compound & case & method & remark & result \\
\hline
amorphous Ga-Zn mixed oxide with a molar Ga-to-Zn ratio of 2:1 & O atom (neighbours Ga at 1.84 Å (which has 4 O), Ga at 1.90 Å (4 O), Ga at 1.90 Å (5 O)), defect-free, quenched sample 7 & r2SCAN & not checked against measurements; a learned potential made the glass & O 1s binding energy shift in the initial-state approximation, relative to the O mean in the pristine film 0.30 eV \\
amorphous In-Ga mixed oxide with a molar In-to-Ga ratio of 1:5 & O atom (bonded to 1 In and 2 Ga; 3.77 Å from the defect) at interstitial H (charge -1; as a hydroxyl; nearest metals Ga at 2.6 Å, Ga at 2.7 Å, Ga at 2.8 Å, Ga at 2.9 Å and Ga at 3.0 Å) & r2SCAN & not checked against measurements; a learned potential made the glass; metals trap two of the electrons, and in HSE06 such forms are almost never as stable as charge +1; includes a lasting rearrangement of the glass; without the cell's charged background, about 0.2 eV higher per unit of positive charge; with the core hole its sign may differ & O 1s binding energy shift in the initial-state approximation, relative to the O mean in the pristine film -0.43 eV; initial-state ΔBE(O 1s) vs. the same atom without the defect -0.15 eV \\